DFT results

crystal, system, functional, remark, result
adatom-reconstructed clean Si(111)-2×2, "reaction SiH2Cl2(g) → SiHCl2* + H* (dissociative adsorption; SiHCl2 goes to the Si adatom and H to the Si rest atom) at an adatom and the nearest rest atom (bare Si and bare Si), 1.54 nm² supercell", RPBE//r²SCAN+rVV10, r2SCAN+rVV10 missed its lab check on barriers, Ea from the adsorbed state 0.65 eV; ETS relative to separated reactants 0.84 eV; ΔE‡_rev 2.23 eV; overall energy barrier (largest rise from any state to a later one) 0.84 eV
α-cristobalite SiO2(101) with a surface F concentration of 4.9 × 10¹⁴ atoms/cm², "etch step (*O)SiF3 + H(g) → *OH + SiF3(g) (H• breaking the last Si-O back bond, from the O side; once the site has reacted with 2 HF), cell area 1.63 nm²", HSE06-D3(BJ)//r²SCAN+rVV10 with a ωB97M-V cluster correction, r2SCAN+rVV10 missed its lab check on barriers; a lower path may exist; semilocal DFT tends to lower or remove radicals' barriers, "Ea (from the adsorbed state) 1.78 eV; TS energy relative to isolated reactants 1.79 eV; reverse barrier from the adsorbed products 1.21 eV; overall energy barrier (largest increase from any state to a subsequent one, including desorption) 1.79 eV"